Simulation summary

formula  space group  case  functional  remark  result
orthorhombic AlYGe  Cmcm, #63  -  r2SCAN  -  plasma energy 4.17 eV; square root of the mean-square Fermi velocity 7.05 ×10⁵ m/s; interconnect figure of merit ρλ 21.1 ×10⁻¹⁶ Ω m²; lowest plasma frequency ω_p 3.38 eV; largest intraband plasma frequency 4.76 eV; ρλ product along the best axis 15.3 ×10⁻¹⁶ Ω m²
monoclinic SnHfGe₂O₇  C2, #5  Sn-119 Mossbauer data  r2SCAN  -  Sn isomer shift δ (vs. CaSnO₃ or SnO₂) 4.13 mm/s; Mössbauer quadrupole splitting of tin -1.38 mm/s; electric field gradient V_zz at Sn 15.6 ×10²¹ V/m²; EFG asymmetry parameter η at the Sn site 0.64
Pd4Pt3Ag2  C2/m  -  r2SCAN  -  worst-axis resistivity scaling figure of merit ρ_0 × λ 14.4 ×10⁻¹⁶ Ω m²; spin polarisation of the current 7 %
Ba5HfN4F2  Amm2  -  HSE06  -  theoretical band gap 1.75 eV
triclinic Bi₂₅O₃₈  P1, #1  -  r2SCAN  -  total spin moment M_spin with spin–orbit coupling (SOC) 1.00 μB per formula unit
SrMgGe3  Cmcm  -  r2SCAN  metallic, and in good metals electrons carry most of the heat  Pugh ratio (K/G) 2.09; longitudinal speed of sound 4.19 km/s; transverse speed of sound 2.27 km/s; mean sound speed 2.53 km/s; Debye characteristic temperature 263 K; minimum lattice thermal conductivity κ_min 0.59 W/m·K
As2S5  C2/c  -  r2SCAN+rVV10  -  effective electron mass at 7° to the c direction 0.55 m₀; m_e* (7° from a*) 2.9 m₀; effective electron mass in the b direction 4.0 m₀
Na2ZrPoO6  R-3  -  r2SCAN  -  conduction-band effective mass 0.55 m₀
Mg2PtAg  Fm-3m  -  r2SCAN  -  CIELAB lightness 85; color coordinate a* 13; b* -1; chroma (C*_ab) 13
hexagonal SnRhCa  P6̄2m, #189  -  r2SCAN  -  absorption cross section per unit volume of a small sphere in water from 400 to 700 nm 22 μm²/μm³; absorption cross section per unit volume of a small sphere in water from 700 to 1350 nm 4.8 μm²/μm³
hexagonal Zr₆SiTe₂  P6̄2m, #189  -  r2SCAN  -  average interband ε₂ between 800 and 2500 nm 36
orthorhombic Zn₃AuBa₄  Pmm2, #25  -  r2SCAN  -  unscreened Drude ħω_p 2.71 eV; minimum unscreened plasma energy over polarizations 1.79 eV; lowest-energy plasmon 7.91 eV; plasmonic quality factor −ε_1/ε_2 at 633 nm 0.66; α_s (opaque sample) 40 %; luminous transmittance T_lum for a 10 nm thin film 43 %
NbMoB2  Pmc21  -  r2SCAN  -  single-crystal elastic constant C11 560 GPa; single-crystal elastic constant C12 161 GPa; single-crystal elastic constant C13 191 GPa; single-crystal elastic constant C22 511 GPa; single-crystal elastic constant C23 196 GPa; single-crystal elastic constant C33 507 GPa
orthorhombic In₂Pd₃Mn  Cmmm, #65  -  r2SCAN  -  electric field gradient V_zz at Mn -0.65 ×10²¹ V/m²; EFG asymmetry parameter η at the Mn site 0.40; Mn quadrupolar coupling constant C_Q (absolute value) 5.18 MHz; highest Mn NQR frequency 1.51 MHz
orthorhombic YSb₂  Pnma, #62  -  r2SCAN+rVV10  -  4d orbital population per Y atom (occupied states) 2.2; centre of gravity of the occupied Y 4d states with respect to the Fermi energy -2.44 eV; 5s orbital population per Sb atom (occupied states) 1.6; centre of gravity of the occupied Sb 5s states with respect to the Fermi energy -9.17 eV; 5p orbital population per Sb atom (occupied states) 3.5; centre of gravity of the occupied Sb 5p states with respect to the Fermi energy -2.60 eV
tetragonal Ga₆Er  P4/nbm, #125  -  r2SCAN  -  volume 18.6 Å^3/atom
tetragonal Ag₂LaBa  P4/mmm, #123  -  r2SCAN  -  volume 30.9 Å^3/atom
hexagonal Pt₂Pd₃Sr  P6/mmm, #191  -  r2SCAN  -  volume 18.7 Å^3/atom
rhombohedral Ga₂CoMn₃V₂  R3m, #160  -  r2SCAN  -  magnetic polarization J 0.84 T; electron spin polarisation at ε_F 12 %
La8Ag2Ga  C2/m  -  r2SCAN  -  plasma energy 2.38 eV; square root of the mean-square Fermi velocity 2.75 ×10⁵ m/s; interconnect figure of merit ρλ 25.5 ×10⁻¹⁶ Ω m²; lowest plasma frequency ω_p 2.25 eV; largest intraband plasma frequency 2.50 eV; ρλ product along the best axis 22.6 ×10⁻¹⁶ Ω m²
hexagonal C₃H₃InO₆  P6₃, #173  -  HSE06  -  theoretical E_g^dir 6.80 eV; theoretical band-gap energy (incl. SOC) 6.80 eV
trigonal Ba₃Po₂Se  P3̄m1, #164  -  r2SCAN+rVV10  -  conduction-band effective mass 0.39 m₀
tetragonal VTaLaGe₂  I4̄m2, #119  -  r2SCAN  -  3d orbital population per V atom (occupied states) 3.9; centre of gravity of the occupied V 3d states with respect to the Fermi energy -1.32 eV; 4s orbital population per Ge atom (occupied states) 1.3; centre of gravity of the occupied Ge 4s states with respect to the Fermi energy -8.90 eV; 4p orbital population per Ge atom (occupied states) 3.0; centre of gravity of the occupied Ge 4p states with respect to the Fermi energy -2.80 eV
Sr2Rh3PdGa4  P-4m2  -  r2SCAN  -  average Bader charge of Sr 1.40 e; average Bader charge of Rh -1.01 e; average Bader charge of Pd -0.70 e; average Bader charge of Ga 0.23 e